Calculated properties

crystal  symmetry  system  experiment  method  result
Ba2Sc5Pt4Sb5S2  I-4m2  -  -  r²SCAN  bulk modulus B 80 GPa
ZnCd2HgBaTe5  P212121, no. 19  -  -  r²SCAN+rVV10  magnetic moment 0.00 μB/atom
Cu12SnSi5O18  P1  -  -  B3LYP  mass density 4.35 g/cm³; energy above the convex hull of competing phases 144 meV atom⁻¹
Mo4TaSi  P42/mmc, no. 131  (001)-oriented surface  -  r²SCAN  E_surf 2.51 J m-2
SrSiP2  I-42d, no. 122  -  -  HSE06  theoretical electronic band gap 1.93 eV
Cu2CdGeTe2S2  C2  (101) surface  -  r²SCAN  E_surf 0.40 J m-2
TaMn2Cu3O6  C2/m, no. 12  -  -  HSE06  theoretical minimum direct energy gap 2.89 eV; mass density 6.23 g/cm³
TiAlBiCaO6  R3, no. 146  -  -  r²SCAN  bulk modulus B 137 GPa
Hf2TaWC4  Pmmn  -  -  GGA-PBEsol  heat of formation -0.70 eV/atom
Ge12Sb  C2/m  (001) surface  -  r²SCAN+rVV10  E_surf 0.37 J m-2
cubic lanthanum(III) oxide  -  -  La2O3 (C-form, Ia-3): optical gap = 5.6 eV (film, onset of strong absorption, UV absorption edge)  r²SCAN  theoretical minimum direct energy gap 4.05 eV
CoVSb  Pmm2, no. 25  -  -  r²SCAN  mass density 7.86 g/cm³; energy above the convex hull of competing phases 49 meV atom⁻¹; E_coh 4.17 eV/atom; DOS at the Fermi level 0.63 per eV per atom
NaF  P63/mmc  -  NaF (Fm-3m): electronic permittivity = 1.7 (table mostly at 300 K)  r²SCAN  electronic dielectric permittivity ε_el (r2SCAN meta-GGA) 1.82
Al4ZnSe3  Pmn21, no. 31  -  -  r²SCAN+rVV10  mass density 3.57 g/cm³; energy above the convex hull of competing phases 292 meV atom⁻¹; E_coh 3.44 eV/atom
Pb26RbSe26F  Fm-3m, no. 225  -  -  r²SCAN  bulk modulus B 48 GPa
In6CuNi2  I4/mcm, no. 140  -  -  r²SCAN  cell volume per atom 18.7 Å^3/atom